DFT results

| Crystal | Theory | Remark | Result |
|---|---|---|---|
| amorphous Fe57B25Hf18 | r²SCAN | a learned potential made the glass | harmonic lattice specific heat C_V at 500 K 0.348 kJ/(kg K); harmonic lattice specific heat C_V at 600 K 0.354 kJ/(kg K) |
| amorphous Al55Si45 oxynitride with 29% N | r2SCAN+rVV10 | a learned potential made the glass | harmonic lattice specific heat C_V at 100 K 0.218 kJ/(kg K); harmonic lattice specific heat C_V at 150 K 0.381 kJ/(kg K); harmonic lattice specific heat C_V at 200 K 0.525 kJ/(kg K); harmonic lattice specific heat C_V at 250 K 0.647 kJ/(kg K); harmonic lattice specific heat C_V at room temperature 0.748 kJ/(kg K); harmonic lattice specific heat C_V at 400 K 0.894 kJ/(kg K) |
| amorphous Si0.86Ca0.08B0.06O1.05N0.56 | r2SCAN+rVV10 | a learned potential made the glass | harmonic lattice specific heat C_V at 500 K 0.963 kJ/(kg K); harmonic lattice specific heat C_V at 600 K 1.03 kJ/(kg K) |
| amorphous Fe64B22Si14 | r²SCAN | a learned potential made the glass | harmonic lattice specific heat C_V at 100 K 0.237 kJ/(kg K); harmonic lattice specific heat C_V at 150 K 0.348 kJ/(kg K); harmonic lattice specific heat C_V at 200 K 0.418 kJ/(kg K); harmonic lattice specific heat C_V at 250 K 0.464 kJ/(kg K); harmonic lattice specific heat C_V at room temperature 0.495 kJ/(kg K); harmonic lattice specific heat C_V at 400 K 0.532 kJ/(kg K) |
| amorphous Si67P28K5 oxide | r2SCAN+rVV10 | a learned potential made the glass; the cells have voids | harmonic lattice specific heat C_V at 500 K 0.955 kJ/(kg K); harmonic lattice specific heat C_V at 600 K 1.02 kJ/(kg K) |
| amorphous Co61P21Ta18 | r²SCAN | a learned potential made the glass | harmonic lattice specific heat C_V at 500 K 0.320 kJ/(kg K); harmonic lattice specific heat C_V at 600 K 0.323 kJ/(kg K) |
| amorphous Sn29Al25In24Ga22 oxide | r2SCAN+rVV10 | a learned potential made the glass | harmonic lattice specific heat C_V at 500 K 0.525 kJ/(kg K); harmonic lattice specific heat C_V at 600 K 0.545 kJ/(kg K) |
| amorphous Ta2O5-TiO2-SiO2 (37 mol% Ta2O5 and 13.7 mol% SiO2, balance TiO2) | r2SCAN+rVV10 | a learned potential made the glass | harmonic lattice specific heat C_V at 500 K 0.459 kJ/(kg K); harmonic lattice specific heat C_V at 600 K 0.478 kJ/(kg K) |
| amorphous Zn54Ga46 oxide | r2SCAN+rVV10 | a learned potential made the glass | harmonic lattice specific heat C_V at 500 K 0.575 kJ/(kg K); harmonic lattice specific heat C_V at 600 K 0.593 kJ/(kg K) |
| amorphous Al68Mg32 oxynitride with 17% N | r2SCAN+rVV10 | a learned potential made the glass | harmonic lattice specific heat C_V at 100 K 0.243 kJ/(kg K); harmonic lattice specific heat C_V at 150 K 0.425 kJ/(kg K); harmonic lattice specific heat C_V at 200 K 0.584 kJ/(kg K); harmonic lattice specific heat C_V at 250 K 0.713 kJ/(kg K); harmonic lattice specific heat C_V at room temperature 0.814 kJ/(kg K); harmonic lattice specific heat C_V at 400 K 0.951 kJ/(kg K) |
| amorphous SnO2-Ga2O3-SiO2 (17.8 mol% SiO2 and 11.1 mol% Ga2O3, balance SnO2) | r2SCAN+rVV10 | a learned potential made the glass | harmonic lattice specific heat C_V at 100 K 0.170 kJ/(kg K); harmonic lattice specific heat C_V at 150 K 0.257 kJ/(kg K); harmonic lattice specific heat C_V at 200 K 0.326 kJ/(kg K); harmonic lattice specific heat C_V at 250 K 0.379 kJ/(kg K); harmonic lattice specific heat C_V at room temperature 0.419 kJ/(kg K); harmonic lattice specific heat C_V at 400 K 0.473 kJ/(kg K) |
| amorphous Al2O3-B2O3 (26 mol% B2O3, balance Al2O3) | r2SCAN+rVV10 | a learned potential made the glass | harmonic lattice specific heat C_V at 500 K 1.06 kJ/(kg K); harmonic lattice specific heat C_V at 600 K 1.13 kJ/(kg K) |